| formula | space group | system | theory | remark | ΔE_f [eV atom⁻¹] | experimental value |
|---|---|---|---|---|---|---|
| trigonal Mg3As2 | - | - | PBEsol | - | -0.61 | Mg3As2 (phase not stated): formation enthalpy = -88.8 kcal/mol (298 K) |
| YTiSn | P4/nmm | - | PET-OMat-S (machine-learned potential) | - | -0.55 | - |
| Li3NaO2 | Pn-3m, No. 224 | - | PBE | - | -1.57 | - |
| MgZnSe2 | R3m | - | PBE | - | -0.97 | - |
| HfVWC2 | R3m | - | PBEsol | - | -0.48 | - |
| CoOs3Al4 | Im-3m | - | LDA | - | -0.40 | - |
| TiRhAl2 | P-6m2 | - | WC | doubtful: it includes the strain energy of another functional's geometry | -0.52 | - |
| TiGeSi | Fdd2, No. 43 | - | PW91 | doubtful: it includes the strain energy of another functional's geometry | -0.42 | - |
| MoNb | Pm-3m, No. 221 | m/n superlattice, m = 1, n = 1 | PBEsol | - | -0.13 | - |
| TiTaVC2 | R3m | - | PBEsol | - | -0.66 | - |
| fluorite-type SnO2 | - | - | BLYP | - | -1.37 | SnO2 (P42/mnm): formation enthalpy = -138.1 kcal/mol, or -1.996 eV/atom (291 K) |
| NbHfC2 | I41/amd, No. 141 | - | PBEsol | - | -0.83 | - |
| CuIrMoW | Pmm2, No. 25 | - | rVV10 | - | -0.01 | - |
| rhombohedral AgSbTe2 | - | - | PET-OMAD-S (machine-learned potential) | - | -0.08 | AgSbTe2 (Fm-3m): formation enthalpy = -44.5 kJ/mol (298 K, EMF) |
| AgIr | P-6m2, No. 187 | - | PBE | - | 0.40 | - |
| rock-salt SiC | Fm-3m, No. 225 | - | PET-OMAD-S (machine-learned potential) | - | 0.39 | SiC (cubic, beta, F-43m): formation enthalpy = -65.3 kJ/mol (298.15 K) |
| TaSiC2 | P-4m2 | - | PBEsol | - | 0.04 | - |
| Re3Ta2 | R-3m, No. 166 | - | r2SCAN | - | -0.25 | - |
| Ga2AlNAs2 | I-4m2 | - | PBE+D4 | doubtful: it includes the strain energy of another functional's geometry | -0.18 | - |
| Ir6NbTa | Fm-3m, No. 225 | - | PBEsol | - | -0.66 | - |
| MgY2B6 | R-3m, No. 166 | - | PBE | - | -0.40 | - |
| MoW | P21/m, No. 11 | - | PET-OMAD-S (machine-learned potential) | - | 0.00 | - |
| L12 Al3Lu | - | - | PET-OMat-S (machine-learned potential) | - | -0.38 | - |
| Cu2TaTi | P4/mmm, No. 123 | - | PET-OMat-S (machine-learned potential) | - | 0.05 | - |